AlAuI4Br2 in I4/mcm
functional: r2SCAN+rVV10
cell volume per atom: 32.4 Å³ per atom